Simulation summary

monoclinic ordered Sc0.5Al0.5N [C2/m], neutral v_N defect (next to 2 Al and 4 Sc), 24-atom host supercell, chemical potentials taken from the elemental phases
functional: PET-OMAD-S (machine-learned potential)
E_form: 3.80 eV

tetragonal LaRuSi [P4/nmm], neutral Si_i defect, 24-atom host supercell, chemical potentials taken from the elemental phases
functional: PET-MAD-S 1.6 (machine-learned potential)
E_form: 1.27 eV

monoclinic ordered Cd0.6Zn0.4S [Cm], neutral H_i defect, 30-atom host supercell, chemical potentials taken from the elemental phases
functional: r²SCAN+D4
remark: doubtful: it includes the strain energy of another functional's geometry
E_form: 2.19 eV

hexagonal Ta2NbN3 [P-6], neutral v_Nb defect, 36-atom host supercell, chemical potentials taken from the elemental phases
functional: MACE-MPA-0 (machine-learned potential)
E_form: 2.47 eV

triclinic Hf4Zr4C3N5 [P1], neutral v_Hf defect (site 4 of 4), 32-atom host supercell, chemical potentials taken from the elemental phases
functional: r²SCAN+D3(BJ)
remark: doubtful: it includes the strain energy of another functional's geometry
E_form: 5.43 eV

Pb2SSe [R-3m], neutral Pb vacancy, 28-atom cell, from the pure elements
functional: revPBE
remark: doubtful: it includes the strain energy of another functional's geometry
E_form: 1.32 eV

cubic Lu4NiCd [F-43m], neutral v_Cd defect, 24-atom host supercell, chemical potentials taken from the elemental phases
functional: PBEsol
E_form: 1.97 eV

MoS2 (moly disulfide), neutral v_S defect in a sheet, -2.4% in-plane biaxial strain, 36-atom supercell, S-rich conditions
functional: PBE
E_form: 2.31 eV

Hf3Ti2Ga3 [P63/mcm], neutral Ti vacancy, 32-atom cell, from the pure elements
functional: PBEsol
E_form: 3.09 eV

trigonal TaMoS2Se2 [P3m1], neutral v_Se defect (next to 3 Mo), 24-atom host supercell, chemical potentials taken from the elemental phases
functional: PET-OMat-S (machine-learned potential)
remark: doubtful: it includes the strain energy of another functional's geometry
E_form: 2.82 eV

monoclinic RuIr6 [C2/m], neutral v_Ir defect (next to 11 Ir and 1 Ru), 28-atom simulation cell, Ru-rich chemical potentials
functional: PBEsol
E_form: 2.10 eV

hexagonal ZrWN2 [P-6m2], neutral v_Zr defect, 32-atom host supercell, chemical potentials taken from the elemental phases
functional: BLYP
remark: doubtful: it includes the strain energy of another functional's geometry
E_form: 0.97 eV

NbTi3O8 [Cmmm], neutral O vacancy (site 3 of 3), 24-atom cell, from the pure elements
functional: SevenNet-0 (machine-learned potential)
E_form: 4.85 eV

tetragonal Al3PAs2 [I-4m2], neutral v_Al defect (next to 4 As), 30-atom host supercell, chemical potentials taken from the elemental phases
functional: PBE
remark: doubtful: it includes the strain energy of another functional's geometry
E_form: 4.06 eV

HfZrTiN3 [P3m1], neutral Ti-on-Zr antisite, 24-atom cell, from the pure elements
functional: PET-OMat-S (machine-learned potential)
E_form: 0.24 eV

trigonal Zn3SSeTe [P3m1], neutral v_Zn defect (next to 3 Se and 1 Te), biaxially strained by +0.75% in the (0001) plane (ordered-cell indices), supercell of 24 atoms, chemical potentials of the pure elements
functional: MACE-MPA-0 (machine-learned potential)
E_form: 2.12 eV